First-principles data

monoclinic PdTe4Zr [No. 10] | HSE06 | calculated band gap: 0.00 eV
cubic Cs2F6MoNa [No. 225], (111)-plane biaxial strain: +2.4%, cell clamped out of plane | HSE06@PBE | calculated band gap: 4.01 eV
ZnO, sheet | r2SCAN | calculated band gap: 1.13 eV
tetragonal Cu2MgO4 [No. 88] | GLLB-SC | calculated band gap: 1.21 eV
orthorhombic bismuth antimonate [No. 65] | HSE06@PBE | calculated band gap: 1.86 eV
trigonal C5Si3Ti2 [No. 156], at 8 GPa | PBE0 | calculated band gap: 2.59 eV
hexagonal tungsten(IV) sulfide [No. 194], -2.4% [11-20] uniaxial strain | GW (G0W0@PBE) (remark: doubtful: the step to a band edge, which was taken from another method's bands, may not hold here) | calculated band gap: 1.32 eV [observed: unstrained WS2 (P63/mmc): band gap 1.4 eV (indirect, bulk)]
ZrTa2NbN4 [Cmmm], at 4.5 GPa | rSCAN | calculated band gap: 0.00 eV
tetragonal CaO6PbTiZr [No. 99] | HSE06 | calculated band gap: 3.33 eV
MoS6W2, isolated sheet | HSEsol | calculated band gap: 2.42 eV
Ga3B5N6P2 [P3m1] | HSE06 | calculated band gap: 0.37 eV
W4S7Se [P3m1], -3% uniaxial strain along [11-20] | r2SCAN | calculated band gap: 1.00 eV
YIn2N3 [Immm], +1.6% biaxial strain in the (001) plane | GW (G0W0@PBE) | calculated band gap: 0.55 eV
AlB5N6 [P-62m], -4.5% uniaxial strain along [1-100], other dimensions held | HSE06@PBE | calculated band gap: 5.12 eV
hexagonal carborundum [No. 194], +2% [11-20] uniaxial strain | PBEsol | calculated band gap: 0.00 eV [observed: unstrained SiC (phase not stated): band gap 3.05 eV (one of several polytypes)]
trigonal CsO8P2Sb [No. 147] | GW (G0W0@PBE) | calculated band gap: 5.99 eV
tetragonal ordered SrZr0.5Ti0.5O3 [No. 123], at 6 GPa | HSE03 | calculated band gap: 3.20 eV
rhombohedral AlCr2Se6Ta [No. 146] | LDA | calculated band gap: 0.00 eV
rhombohedral ordered Sn0.125Si0.875C [No. 160] | PBE+D3 | calculated band gap: 0.54 eV
SSeW, isolated sheet | GLLB-SC | calculated band gap: 2.35 eV
MgSiO3 [R3c], -1.6% uniaxial strain along [1-100] | PBE+D3(BJ) | calculated band gap: 5.26 eV [observed: unstrained MgSiO3 (enstatite, Pbca): band gap 8.8 eV (300 K, normal-incidence specular reflectance)]
trigonal HfN3TiZr [No. 156], biaxial ε∥ = +2.25%, (0001) plane | AM05 | calculated band gap: 0.00 eV
trigonal GeSn2Te3 [No. 164], +2% [0001] uniaxial strain | PBE | calculated band gap: 0.00 eV
2H-Si0.5Ge0.5, -2.4% [0001] uniaxial strain | HSE03 | calculated band gap: 0.60 eV [observed: Si0.5Ge0.5 (alloy, amorphous): optical gap 1.43 eV (film, hydrogenated a-Si,Ge:H, about 50 at.% Ge, magnetron sputtered, Tauc plot)]